When a nanosheet of CeLaTeI$_2$ (R3m) (number of layers: 1) is calculated with PBE+D3(BJ), the formation energy from the elements is -1.53 eV per atom.
We ran PBE on BeTiB (P-6m2) and found that its formation energy from the elements is -0.55 eV per atom.
We ran MACE-MPA-0 (machine-learned potential) on Ga$_2$TaNbO$_8$ (I-42d) and found that its formation energy from the elements is -2.48 eV per atom.
When corundum-type diindium trioxide (R-3c) is calculated with PBE, the formation energy from the elements is -1.53 eV per atom. Experimentally, it has a formation enthalpy of -925.92 kJ/mol, or -1.9193 eV/atom (α, 298 K).